{"compound": "ordered GeSe0.75S0.25", "space_group": "P-1", "system": "(1-12) facet, top layer SeS, then 2 Se and 4 Ge", "method": "r2SCAN+rVV10", "filled surface states above valence top [eV]": 0.12, "tensile surface stress averaged over directions [N/m]": 0.2}
{"compound": "δ1-LiZnPO4", "system": "(010) facet, top layer O, then LiZnPO2", "method": "r²SCAN", "filled surface states above valence top [eV]": 0.48, "empty surface states below conduction bottom [eV]": 0.20, "tensile surface stress averaged over directions [N/m]": 0.3}
{"compound": "AgBS2", "space_group": "I-42d", "system": "(102) surface, ending in S over Ag2B2S2", "method": "r²SCAN", "filled surface states above valence top [eV]": 0.18, "empty surface states below conduction bottom [eV]": 0.67, "tensile surface stress averaged over directions [N/m]": 0.8}
{"compound": "Y2NiMnO6", "space_group": "P21/c", "system": "(10-1) surface, ending in O over O and O", "method": "r2SCAN+U", "filled surface states above valence top [eV]": 0.21, "empty surface states below conduction bottom [eV]": 0.63, "tensile surface stress averaged over directions [N/m]": 1.5}
{"compound": "BeO", "space_group": "P42/mnm", "system": "(001) facet, top layer BeO, then BeO", "method": "r²SCAN", "filled surface states above valence top [eV]": 0.23, "empty surface states below conduction bottom [eV]": 1.61, "tensile surface stress averaged over directions [N/m]": -0.6}
{"compound": "Ba3Nb2O2(PO4)4", "space_group": "P-1", "system": "(010) surface, ending in half a plane of BaO2 over O", "method": "r²SCAN", "filled surface states above valence top [eV]": 0.20, "tensile surface stress averaged over directions [N/m]": -0.1}
{"compound": "ScV3O9", "space_group": "C2/c", "system": "(10-1) facet, top layer a half layer of O, then VO, O and O", "method": "r²SCAN", "filled surface states above valence top [eV]": 1.08, "tensile surface stress averaged over directions [N/m]": 1.2}
{"compound": "Pr2Ta2O7Cl2", "space_group": "C2/m", "system": "(40-1) surface, ending in Cl over O", "method": "r²SCAN", "remark": "4f levels left out", "filled surface states above valence top [eV]": 0.19, "tensile surface stress averaged over directions [N/m]": 0.5}
{"compound": "6H-ZnSe", "space_group": "P63mc", "system": "(21-30) facet, top layer ZnSe, then ZnSe", "method": "r²SCAN", "filled surface states above valence top [eV]": 0.83, "tensile surface stress averaged over directions [N/m]": 0.1}
{"compound": "YAlO3", "space_group": "Cmcm", "system": "(010) surface, ending in 2 Al over 2 O", "method": "r²SCAN", "filled surface states above valence top [eV]": 0.20, "empty surface states below conduction bottom [eV]": 0.22, "tensile surface stress averaged over directions [N/m]": 2.2}
{"compound": "BaAgTeF", "space_group": "P4/nmm", "system": "(101) facet, top layer Ba, then AgF", "method": "r2SCAN+rVV10", "filled surface states above valence top [eV]": 0.24, "empty surface states below conduction bottom [eV]": 0.19, "tensile surface stress averaged over directions [N/m]": -0.1}
{"compound": "Ba2Mn2OSe2F2", "space_group": "I4/mmm", "system": "(101) facet, top layer a half layer of MnO, then Ba", "method": "r²SCAN", "filled surface states above valence top [eV]": 0.12, "empty surface states below conduction bottom [eV]": 0.29, "tensile surface stress averaged over directions [N/m]": 0.6}